Simulation summary

simple cubic arsenic / DFT-r2SCAN (remark: metallic, and in good metals electrons carry most of the heat) / Pugh ratio (K/G) 1.68 / vl 4.96 km s⁻¹ / shear wave velocity 2.86 km s⁻¹ / average speed of sound 3.17 km s⁻¹ / ΘD 349 K / κL,min 0.81 W m-1 K-1 [experiment: As (R-3m): Debye temperature 275 K (calorimetric, fit at T near theta/2)]
K2LaPrS4 (space group No. 10) / r2SCAN+rVV10 / mh* (∥ b) 0.97 m0 / hole mass along the a-axis 0.98 m0 / mh* (⊥ ab plane) 3.4 m0
magnesium tetraborate (space group No. 63) / DFT-r2SCAN / shear modulus G 138 GPa / modulus of elasticity in tension 342 GPa / Poisson's ratio 0.24 / theoretical density 3.29 g/cm³ / bulk modulus B 220 GPa / Ranganathan–Ostoja-Starzewski anisotropy index 0.16
HfCoCuIn (space group No. 216) / DFT-r2SCAN / K0 138 GPa
CmO2 (space group No. 225) / DFT-HSE06 / calculated energy gap for one spin direction 5.69 eV
NiPdAuIn (space group No. 47) / DFT-r2SCAN (remark: metallic, and in good metals electrons carry most of the heat) / electronic heat conductivity λe at 300 K by the Wiedemann–Franz–Lorenz law 65 W m-1 K-1 / Pugh ratio (K/G) 2.66 / vl 4.33 km s⁻¹ / shear wave velocity 2.17 km s⁻¹ / average speed of sound 2.43 km s⁻¹ / ΘD 290 K / κL,min 0.77 W m-1 K-1
Hf3Pd12Ga (space group No. 123) / DFT-r2SCAN / absorption cross section per particle volume (C_abs/V) for a small sphere immersed in water, 400 to 700 nm 8.0 μm²/μm³ / absorption cross section per particle volume (C_abs/V) for a small sphere immersed in water, 700 to 1350 nm 2.3 μm²/μm³
HfNi2Pd (space group No. 123) / DFT-r2SCAN / CIELAB lightness L* 83 / CIELAB a* -2 / CIELAB yellow-blue coordinate b* 2 / CIELAB chroma C* 3
ordered K0.25Na0.75PaO3 (space group No. 204) / DFT-r2SCAN / formation energy relative to the convex hull 7 meV/atom / cohesive energy 6.51 eV atom⁻¹ / theoretical density 6.79 g/cm³ / formation energy with SOC -3.345 eV atom⁻¹
Cu6Zn3Si (space group No. 11) / DFT-r2SCAN / calculated bandgap 0.0 eV
C5H6BrClN4 (space group No. 15) / r2SCAN+rVV10 / mean net atomic charge of C from Bader analysis 0.78 e / mean net atomic charge of H from Bader analysis 0.26 e / mean net atomic charge of N from Bader analysis -1.30 e / mean net atomic charge of Br from Bader analysis -0.03 e / mean net atomic charge of Cl from Bader analysis -0.23 e
Ti3Ta3N (space group Fd-3m) / DFT-r2SCAN / PDOS(EF) of titanium 3d orbitals per eV per atom of Ti 0.99 / PDOS(EF) of tantalum 5d orbitals per eV per atom of Ta 0.91 / PDOS(EF) of nitrogen 2p orbitals per eV per atom of N 0.12
CsAuI6 (space group No. 2) / DFT-HSE06 / calculated bandgap 1.4 eV
Mg3TaPt12 (space group No. 123) / DFT-r2SCAN / DOS at EF 0.72 per eV per atom
VNiP (space group No. 62) / DFT-r2SCAN / C44 109 GPa / C55 110 GPa / C66 134 GPa
ZnRh3O6 (space group No. 65) / DFT-r2SCAN / Zn 3d orbital occupancy per atom 9.9 / DOS-weighted average of E − EF over occupied Zn 3d states -5.71 eV / Rh 4d orbital occupancy per atom 7.2 / DOS-weighted average of E − EF over occupied Rh 4d states -2.81 eV / O 2p orbital occupancy per atom 4.9 / DOS-weighted average of E − EF over occupied O 2p states -4.41 eV
Ag2HgSiSeS3 (space group Cm) / DFT-r2SCAN / K0 54 GPa
Pd2Au3Al2 (space group C2/m) / DFT-r2SCAN / K0 153 GPa
C20S2F14 (space group No. 12) / r2SCAN+rVV10 shifted to the HSE06 gap / calculated onset–gap separation (E_onset − E_gap) 0.02 eV / direct-transition absorption onset at α = 10 × 10⁴ cm⁻¹ 3.21 eV / direct contribution to the absorption coefficient at 589 nm 0.00 per μm / ideal solar cell efficiency for a 0.5 μm thick absorber with direct absorption only 8.6 %
K2VSe2S (space group No. 2) / r2SCAN+rVV10 / mean net atomic charge of K from Bader analysis 0.82 e / mean net atomic charge of V from Bader analysis 1.42 e / mean net atomic charge of Se from Bader analysis -1.02 e / mean net atomic charge of S from Bader analysis -1.03 e
Zr6Pd5Zn (space group No. 2) / DFT-r2SCAN / mean net atomic charge of Zr from Bader analysis 1.41 e / mean net atomic charge of Pd from Bader analysis -1.53 e / mean net atomic charge of Zn from Bader analysis -0.82 e
Cs2AmCl4 (space group No. 139) / r2SCAN+rVV10 / EFG Vzz (Cs) -3.46 ×10²¹ V/m² / (Vxx − Vyy)/Vzz at the Cs site 0.00 / modulus of the cesium nuclear quadrupole coupling e²Qq/h 0.287 MHz / highest NQR transition frequency for Cs 0.062 MHz
ScFeCo2C (space group No. 123) / DFT-r2SCAN / plasma energy 1.48 eV / RMS Fermi velocity 1.73 ×10⁵ m/s / interconnect figure of merit ρλ 44.4 ×10⁻¹⁶ Ω m² / lowest free-carrier plasma energy 1.00 eV / maximum Drude plasma frequency 1.67 eV / resistivity × MFP along the best axis 36.7 ×10⁻¹⁶ Ω m²
CuAuAl2Te4 (space group No. 82) / r2SCAN+rVV10 shifted to the HSE06 gap / calculated onset–gap separation (E_onset − E_gap) 0.09 eV / direct-transition absorption onset at α = 10 × 10⁴ cm⁻¹ 2.66 eV / direct contribution to the absorption coefficient at 589 nm 2.8 per μm / ideal solar cell efficiency for a 0.5 μm thick absorber with direct absorption only 23.8 %